Simulation summary

Formula, Case, Method, Remark, per-cell infrared absorption intensity for light polarized normal to the surface [km/mol]
"SiO2(101) (α-cristobalite, 4.9 single silanols/nm²)", "band of the O-H stretch of weakly hydrogen-bonded OH bonded to Si (the lower in wavenumber of 2 such; 2 modes per cell) at the reacting site after the step O-SiMe3* + AlCl3 → O-AlCl2* + SiMe3Cl (earlier: SiMe3(NMe2) binds at O-H and loses NMe2 as HNMe2), cell area 1.6 nm²", r2SCAN+rVV10, not checked against measurements; the product may have lower forms, 140
"Si(100)-(2×1), with one H on each dimer atom", "band of the rock of CH3 bonded to C (mixed with the C-C stretch of CH3 bonded to C; rock of CH3 bonded to N; the lower in wavenumber of 2 such; 3 modes per cell) at the reacting site after the step Si-H* + Hf(NEtMe)4 → Si-Hf(NEtMe)3* + HNEtMe, 1.2 nm² cell", r2SCAN+rVV10, not checked against measurements; the product may have lower forms, 2.4